Calculated properties

Within r²SCAN, Pd6CuZn2 (P42/mnm) is found to have an unscreened free-carrier plasma energy ħω_p of 4.21 eV, a minimum unscreened plasma energy over polarizations of 3.07 eV, a localized surface plasmon resonance quality factor −ε1/ε2 at 633 nm of 0.39, a total solar absorptance of an opaque surface of 35 %, a T_lum (film thickness 10 nm) of 25 % and a bandwidth of hyperbolic dispersion of 0.00 eV. TiNbPd2 (P4/mmm) was studied in r²SCAN, where its unscreened free-carrier plasma energy ħω_p equals 5.32 eV, its minimum unscreened plasma energy over polarizations equals 4.51 eV, its energy of the lowest plasmon mode equals 11.53 eV, its localized surface plasmon resonance quality factor −ε1/ε2 at 633 nm equals 0.64, its total solar absorptance of an opaque surface equals 34 % and its T_lum (film thickness 10 nm) equals 29 %. Ti2NbPd (P4/mmm) was studied in r²SCAN, where its unscreened free-carrier plasma energy ħω_p equals 5.05 eV, its minimum unscreened plasma energy over polarizations equals 4.37 eV, its energy of the lowest plasmon mode equals 11.14 eV, its localized surface plasmon resonance quality factor −ε1/ε2 at 633 nm equals 0.43, its total solar absorptance of an opaque surface equals 32 % and its T_lum (film thickness 10 nm) equals 18 %. Within r²SCAN, La2Pt3Ge4Si (P-4m2) is found to have an unscreened free-carrier plasma energy ħω_p of 3.75 eV, a minimum unscreened plasma energy over polarizations of 2.69 eV, an energy of the lowest plasmon mode of 14.49 eV, a localized surface plasmon resonance quality factor −ε1/ε2 at 633 nm of 0.09, a total solar absorptance of an opaque surface of 42 % and a T_lum (film thickness 10 nm) of 25 %. CsYbAlTe3 (Cmcm) was studied in r2SCAN+rVV10, where its unscreened free-carrier plasma energy ħω_p equals 0.75 eV, its minimum unscreened plasma energy over polarizations equals 0.12 eV, its energy of the lowest plasmon mode equals 10.62 eV, its total solar absorptance of an opaque surface equals 80 %, its T_lum (film thickness 10 nm) equals 82 % and its bandwidth of hyperbolic dispersion equals 0.00 eV. Ba2Pd4Sn3Sb (P-4m2) was studied in r²SCAN, where its unscreened free-carrier plasma energy ħω_p equals 3.81 eV, its minimum unscreened plasma energy over polarizations equals 2.32 eV, its energy of the lowest plasmon mode equals 11.38 eV, its localized surface plasmon resonance quality factor −ε1/ε2 at 633 nm equals 0.79, its total solar absorptance of an opaque surface equals 39 % and its T_lum (film thickness 10 nm) equals 45 %. Within r²SCAN, Hf4PtGe (P4/mcc) is found to have an unscreened free-carrier plasma energy ħω_p of 2.96 eV, a minimum unscreened plasma energy over polarizations of 2.12 eV, an energy of the lowest plasmon mode of 15.95 eV, a total solar absorptance of an opaque surface of 44 %, a T_lum (film thickness 10 nm) of 26 % and a bandwidth of hyperbolic dispersion of 0.00 eV. Within r²SCAN, Y12InGa6 (Im-3) is found to have an unscreened free-carrier plasma energy ħω_p of 0.91 eV, an energy of the lowest plasmon mode of 12.98 eV, a localized surface plasmon resonance quality factor −ε1/ε2 at 633 nm of 0.04, a total solar absorptance of an opaque surface of 44 %, a T_lum (film thickness 10 nm) of 25 % and a mean interband ε″ (800–2500 nm) of 34. Within r²SCAN, ErZnTl (P63/mmc) is found to have an unscreened free-carrier plasma energy ħω_p of 3.93 eV, a minimum unscreened plasma energy over polarizations of 2.80 eV, an energy of the lowest plasmon mode of 11.97 eV, a localized surface plasmon resonance quality factor −ε1/ε2 at 633 nm of 0.22, a total solar absorptance of an opaque surface of 42 % and a T_lum (film thickness 10 nm) of 29 %. primitive tetragonal ErRh4B4 was studied in r²SCAN, where its unscreened free-carrier plasma energy ħω_p equals 3.74 eV, its minimum unscreened plasma energy over polarizations equals 3.27 eV, its energy of the lowest plasmon mode equals 17.96 eV, its localized surface plasmon resonance quality factor −ε1/ε2 at 633 nm equals 0.03, its total solar absorptance of an opaque surface equals 44 % and its T_lum (film thickness 10 nm) equals 24 %. Within r²SCAN, La5Cu2Zn5 (C2/m) is found to have an unscreened free-carrier plasma energy ħω_p of 2.68 eV, a minimum unscreened plasma energy over polarizations of 2.28 eV, an energy of the lowest plasmon mode of 11.94 eV, a localized surface plasmon resonance quality factor −ε1/ε2 at 633 nm of 0.69, a total solar absorptance of an opaque surface of 34 % and a T_lum (film thickness 10 nm) of 33 %. Within r²SCAN, VWB2 (Amm2) is found to have an unscreened free-carrier plasma energy ħω_p of 5.75 eV, a minimum unscreened plasma energy over polarizations of 4.99 eV, a localized surface plasmon resonance quality factor −ε1/ε2 at 633 nm of 0.03, a total solar absorptance of an opaque surface of 40 %, a T_lum (film thickness 10 nm) of 23 % and a bandwidth of hyperbolic dispersion of 0.00 eV.